Computed values

r2SCAN+rVV10 run on Cmcm YGe(001) on P21/m ZrS3(001) (remark: this method failed a lab check: work of separation) finished: work of separation = 1.26 J/m2
r2SCAN+rVV10 run on ruthenium (0001)/tantalum hemicarbide (0001) finished: work of separation = 6.15 J/m2, shortest nearest-neighbor distance across the interface = 2.52 angstrom, contact potential difference Φ(film) − Φ(substrate) = 0.10 eV
r2SCAN+rVV10 run on CoAl(110) on Ti-ended TiB2(0001) (aluminium diboride structure) finished: work of separation = 4.92 J/m2, work of adhesion (limited to the metal's work of cohesion) = 4.92 J/m2, contact angle = 33 degrees, interfacial distance = 2.22 angstrom
r2SCAN+rVV10 run on molybdenum diboride (10-14)/barium disilicate (100) (remark: this method failed a lab check: work of separation) finished: work of separation = 0.66 J/m2
r2SCAN+rVV10 run on diiron boride (101)/Rb2HgO2 (001) (remark: this method failed a lab check: work of separation) finished: work of separation = 0.93 J/m2
r2SCAN+rVV10 run on lanthanum tristannide (100)/TiGa3 (101) finished: work of separation = 2.08 J/m2, shortest nearest-neighbor distance across the interface = 2.68 angstrom, contact potential difference Φ(film) − Φ(substrate) = 0.06 eV
r2SCAN+rVV10 run on P63/m Ti3Se4(10-10) on Pna21 MgSiN2(010) (remark: this method failed a lab check: work of separation) finished: work of separation = 1.43 J/m2
r2SCAN+rVV10 run on cuprous oxide (111)/hafnium disulfide (0001) finished: work of separation = 0.72 J/m2, shortest nearest-neighbor distance across the interface = 2.23 angstrom, dipole-induced potential shift at the interface = -0.39 eV